We ran r2SCAN meta-GGA on W3VS8 [P-6m2, #187] and found that its net magnetic moment μ is 0.08 μ_B/atom.